DFT results

When the (11-20) surface of YPt2Al [R-3m] (4.3 Å film) is calculated with r²SCAN, the mean distance to the nearest neighbour is 2.570 Å, the distance between the film's outermost nuclei is 2.217 Å and the shortest distance between two atoms is 2.484 Å.

We ran HSE on the (112̄0) surface of RuTlF₆ [R3̄m] (film thickness 15.5 Å) and found that its mean distance to the nearest neighbour is 1.993 Å, its distance between the film's outermost nuclei is 14.44 Å and its shortest distance between two atoms is 1.837 Å.

We ran r²SCAN on the (110) surface of TiNb2 [I4/mmm] (11.5 Å film) and found that its mean distance to the nearest neighbour is 2.743 Å, its distance between the film's outermost nuclei is 9.198 Å and its shortest distance between two atoms is 2.704 Å.

When the (100) surface of Pu₂Ni₂Sn [P4/mbm] (film thickness 7.0 Å) is calculated with GGA-PBEsol (remark: not the ground state), the mean distance to the nearest neighbour is 2.579 Å, the distance between the film's outermost nuclei is 5.732 Å and the shortest distance between two atoms is 2.395 Å.

When the (112̄0) surface of Hf₂ZrC₂N [P3m1] (film thickness 8.1 Å) is calculated with r²SCAN, the mean distance to the nearest neighbour is 2.203 Å, the distance between the film's outermost nuclei is 6.474 Å and the shortest distance between two atoms is 2.141 Å.

When the (001) surface of RhPtPd4 [C2/m] (12.6 Å film) is calculated with r²SCAN, the mean distance to the nearest neighbour is 2.661 Å, the distance between the film's outermost nuclei is 11.95 Å and the shortest distance between two atoms is 2.626 Å.

When the (100) surface of Pd₄Au₃Al [I4/mmm] (film thickness 6.1 Å) is calculated with r²SCAN, the mean distance to the nearest neighbour is 2.658 Å, the distance between the film's outermost nuclei is 4.494 Å and the shortest distance between two atoms is 2.576 Å.

We ran r²SCAN on the (11-20) surface of CoAu2CuSn4 [P3m1] (8.2 Å film) and found that its mean distance to the nearest neighbour is 2.601 Å, its distance between the film's outermost nuclei is 6.554 Å and its shortest distance between two atoms is 2.478 Å.

When the (010) surface of Sc₅ZrRh₆ [Cmmm] (film thickness 6.7 Å) is calculated with r²SCAN, the mean distance to the nearest neighbour is 2.733 Å, the distance between the film's outermost nuclei is 4.739 Å and the shortest distance between two atoms is 2.666 Å.

We ran r²SCAN on the (100) surface of Mg₃La₂Co₂ [C2/m] (film thickness 9.9 Å) and found that its mean distance to the nearest neighbour is 2.659 Å, its distance between the film's outermost nuclei is 8.401 Å and its shortest distance between two atoms is 2.229 Å.

We ran GGA-PBEsol on the (100) surface of Ti₂NiZn₅ [I4/mmm] (film thickness 9.6 Å) and found that its mean distance to the nearest neighbour is 2.556 Å, its distance between the film's outermost nuclei is 7.718 Å and its shortest distance between two atoms is 2.422 Å.

When the (0001) surface of HfPd₃ [R3̄m] (film thickness 11.5 Å) is calculated with r²SCAN, the mean distance to the nearest neighbour is 2.726 Å, the distance between the film's outermost nuclei is 9.220 Å and the shortest distance between two atoms is 2.701 Å.